DFT results

[ωB97X-D3(BJ)] gaseous ReO3(OH)⁻, doublet, anion of: hydroxotrioxorhenium: maximum spin population from Hirshfeld analysis on one lone oxygen atom attached to the central rhenium atom = 0.26, OH ligand Hirshfeld spin population = 0.07
[HSE] zinc-blende Si₀.₅Ge₀.₅, point defect Pt(Si), atomically ordered alloy, net magnetization 1 μB/cell (q = +1), 2 μB/cell (q = 0) (remark: the same atoms are lower as another defect; the spin is unsure): (0/1+) CTL above the VBM = 0.34 eV, (0/1+) CTL below the CBM = 0.76 eV
[r2SCAN+rVV10] Mo_5 cluster on α-cristobalite SiO₂(101) functionalized with F at 4.9 per nm², unreacted with the surface (remark: this method missed its lab check; rests on an intact structure that is metastable against reacting with the surface; the flat form may be barely stable, or a saddle; its magnetic state differs between methods): energy of the heaped or upright form less the flat-lying form = -3.45 eV
[r²SCAN] amorphous In-Ga-Zn oxide (In:Ga:Zn = 2:1:2), O atom (bonded to 2 Ga and 1 Zn; 3.81 Å from the defect) at interstitial H (charge -1; as a hydroxyl; nearest metals Zn at 2.3 Å, In at 2.5 Å, Zn at 2.5 Å, In at 2.6 Å and Ga at 2.7 Å) (remark: such values missed their lab check; a learned potential made the glass; it may ionize in a larger cell; metals trap two of the electrons, and in HSE06 such forms are almost never as stable as charge +1; includes a lasting rearrangement of the glass): ¹⁷O QCC (C_Q) = 4.26 MHz, η (EFG) = 0.86
[RPBE//rev-vdW-DF2] surface step (CH₃)₃CNH₂* + O* → CH₃C(CH₂)(CH₃)NH₂* + OH* on the (110) face of tungsten: activation barrier from reactants adsorbed at infinite separation = 1.70 eV
[r2SCAN on r2SCAN+rVV10 geometries] bare NiAl(110), C atom (bonded to 2 H, O and C) of intact adsorbed EtOH, coverage 1.08 per nm²: net Bader charge of the carbon atom in the ground state = 0.43 e
[one-shot HSE06 on r2SCAN+rVV10 orbitals and geometries] unsupported (10-10) nanosheet of 6 cation layers taken from the wurtzite polymorph of ZnO (P6_3mc), 2×1 slab, coverage of 1 H₂O per 34 Å² on each face (remark: the same calculation in r2SCAN+rVV10 missed its lab check): surface formation energy (mean of both faces, relative to the crystal and free H2O at 0 K) = 0.5 J/m², energy of adsorption on the initially bare film, per H₂O (negative when energetically favoured) = -1.167 eV
[r2SCAN+rVV10] amorphous SiBCN with 8% H (modelled as Si28B24N54C8H10), reaction Si-N + H2 → Si-H + H-N of one molecule with one Si-N bond, at one 1.9 Å bond picked for a low product, with the attacked Si bonded to 3 N and 1 C, and the leaving N to 1 B and 2 Si at angles of 103° and 154° to the bond (remark: the glass is a bond-switching model; other bonds change too; this glass's gap and easiest reactions may be those of defects; rough, as the saddle's unstable mode wasn't resolved): zero-point vibrational energy (ZPVE) correction to the saddle-point energy relative to the free molecule and the gas-free glass = 0.16 eV
[r²SCAN] rhombohedral aluminum trifluoride, point defect Sb(Al): net atomic charge of Sb from Bader analysis, defect charge state +2 = 3.49 e, net atomic charge of Sb from Bader analysis, defect charge state +1 = 2.90 e, net atomic charge of Sb from Bader analysis, defect charge state 0 = 2.38 e, net atomic charge of Sb from Bader analysis, defect charge state -2 = 0.99 e
[r2SCAN+rVV10] (0001) face of beta-Si₃N₄ carrying 6.0 NH₂ and 6.0 NH groups per square nanometer, etch step (*N)SnF3 + HF(g) → *NH + SnF4(g) (HF breaking the last Sn-N back bond; once the site has reacted with 2 HF; Sn in place of the reacting Si atom; the site also has a dative bond to *NH; the site also has a dative bond to *NH2), 1.50 nm² surface cell (remark: not checked against measurements): binding energy of the reactant to the surface (negative if bound) = -0.76 eV, overall reaction energy (isolated reactants to isolated products) = 1.44 eV, ΔE_r for the most favorable site identified (isolated reactants → isolated products) = 1.31 eV, energy of the adsorbed products relative to the separated reactants = -1.36 eV, desorption energy of the gas-phase product = 2.80 eV
[r²SCAN] amorphous indium-gallium oxide (1:2 In:Ga), O atom (bonded to 1 In and 2 Ga; 1.59 Å from the defect) at interstitial H (charge +1; as a hydroxyl; nearest metals Ga at 2.5 Å, Ga at 2.6 Å, In at 2.7 Å, Ga at 2.7 Å and In at 2.9 Å) (remark: such values missed their lab check; a learned potential made the glass; includes a lasting rearrangement of the glass): ¹⁷O QCC (C_Q) = 4.21 MHz, η (EFG) = 0.50
[r²SCAN] amorphous InGaZnO₄ cooled from the melt at 270 K/ps, O atom (bonded to 1 In, 1 Ga and 2 Zn; 3.63 Å from the defect) at an O vacancy (charge 0; the missing O was bonded to 1 In and 3 Zn; nearest metals In at 1.4 Å, Zn at 1.7 Å, Zn at 2.1 Å, Zn at 2.4 Å and Ga at 3.7 Å) (remark: not checked against measurements; a learned potential made the glass; with the core hole its sign may differ): initial-state contribution to the O 1s binding energy shift from the average over O atoms in the defect-free film = 0.92 eV, initial-state chemical shift of the O 1s XPS binding energy from the same atom's defect-free value = 0.06 eV
[GGA-PBEsol] diffusion of a vacancy on the Al sublattice along the Σ3 [1-10] symmetric tilt GB with a (111) boundary plane in CsCl-type RuAl (remark: not checked against measurements): migration energy along [1-10] = 2.32 eV, migration energy along [11-2] = 2.32 eV
[ωB97M-V//ωB97X-D3(BJ)] reaction SiCl₃(OSiH₃)⁺(g) → SiCl₂(OSiH₃)⁺(g) + Cl(g) (remark: not checked against measurements): dissociation energy at 0 K = 1.41 eV
[DD-RSH-CAM] wurtzite AlN (P63mc), C on Al's site: C–N nearest-neighbour bond length for charge +1 = 1.56 angstrom, Δr(C) from the lattice site, q = +1 = 0.02 angstrom, C–N nearest-neighbour bond length for charge 0 = 1.48 angstrom, Δr(C) from the lattice site, q = 0 = 0.63 angstrom, C–N nearest-neighbour bond length for charge -1 = 1.56 angstrom, Δr(C) from the lattice site, q = -1 = 0.98 angstrom
[a mean-field microkinetic model on optB88-vdW//rev-vdW-DF2 (worse than guessing on published processes)] Rh(C₂H₄)₂(acac)/purge/CH₃CH₂OH/purge cycle for thermal ALD of Rh on Rh(111), doses: 10 Pa for 2 s then 100 Pa for 10 s, with 5 s purges, acac: acetylacetonate (remark: this model missed its lab check; the model has no sink for the precursor's carbon, so any that stays limits growth; saturation is unsure, as dense layers rebuild the surface; no growth of Rh, with solid C favoured; that may be false, as this functional puts deposition too far uphill; not yet steady): net growth per cycle (GPC) of Rh at 100 °C = 0.0057 atoms/nm²
[r²SCAN] amorphous indium-zinc oxide (1:1 In:Zn), O atom (bonded to 1 In and 2 Zn; 3.83 Å from the defect) at an O vacancy holding two H (charge +2; as one H on metal and a hydroxyl; the missing O was bonded to 2 In and 1 Zn; nearest metals Zn at 1.9 Å, In at 2.0 Å, In at 2.3 Å, In at 3.2 Å and In at 3.4 Å) (remark: such values missed their lab check; a learned potential made the glass): ¹⁷O QCC (C_Q) = 3.38 MHz, η (EFG) = 0.29
[PBEsol + Boltzmann transport] D022 tantalum trialuminide (#139), TiAl3 prototype, Pearson symbol tI8 (remark: the same calculation in r2SCAN missed its lab check): phonon-limited electrical resistivity along a at 673 K = 52.2 μΩ cm, electron-phonon resistivity at 673 K along [001] = 42.9 μΩ cm, ρ_ph,avg at 673 K (average over directions) = 48.7 μΩ cm
[LAK on r2SCAN geometries] GaN (space group P6_3mc) doped with 9.2×10²⁰ cm⁻³ of Se replacing 2.08% of the N atoms, neutral dopants in a periodic supercell, undoped r2SCAN lattice parameters, without SOC (remark: not checked against measurements): doping-induced valence band edge shift (aligned at the host cores) = -0.014 eV, VBM spectral weight = 98 %, percentage contribution of selenium to the valence band maximum (VBM) = 1.9 %, doping-induced conduction band edge shift (aligned at the host cores) = -0.017 eV, spectral weight retained by the conduction band edge = 97 %, Se contribution to the conduction band minimum = 0.6 %
[PBEsol ΔSCF on HSE06 geometries] HfO2/SiO2 on Si(001) (model 2), O atom (bonded to 2 Si at 1.61 to 1.64 Å with an angle of 178°; 2.5 Å into the amorphous SiO2 from the Si/SiO2 interface at the channel's upper face) in a stack (remark: atoms' shifts narrowly missed their lab check; one small model of the interface): O 1s core-electron binding-energy shift ΔE_b against the interior average of the amorphous SiO₂ on the top face of the channel = -0.02 eV, initial-state contribution to the O 1s core-level shift relative to the mean line position inside the amorphous SiO₂ on the upper face of the channel = 0.01 eV, total minus initial-state O 1s core-level shift, both relative to the mean line inside the amorphous SiO₂ on the channel's upper face = -0.03 eV
[r²SCAN] α-Al2O3 (R-3c), interstitial Pd (remark: the guest may have taken a host atom's site): net atomic charge of Pd from Bader analysis, defect charge state +4 = 1.51 e, net atomic charge of Pd from Bader analysis, defect charge state +3 = 1.28 e
[scalar-relativistic r2SCAN] isolated system of one neutral copper atom and one neutral indium atom, b = 0 trajectory on the lowest electronic state found, as a function of relative translational energy (remark: not checked against measurements): distance of closest approach r_0 at E = 1000 eV = 0.621 angstrom, distance of closest approach r_0 at E = 3000 eV = 0.4494 angstrom
[r2SCAN-D4//ωB97X-D3(BJ)] gas-phase dissociative electron attachment e⁻ + W(tBu)F5 → WF5 + tBu⁻ (remark: not checked against measurements): thermochemical threshold at 0 K = 2.07 eV
[harmonic transition-state theory on RPBE//rev-vdW-DF2] the reaction MoCl2* + H* → MoCl* + HCl* on Mo(111) (remark: only an estimate, as no saddle converged; a reactant or product has no intact minimum): log10(k_f/s⁻¹) at 200 °C, per site at unit coverages = -20.0, log10(k_f/s⁻¹) at 300 °C, per site at unit coverages = -14.1, log10(k_f/s⁻¹) at 400 °C, per site at unit coverages = -10.0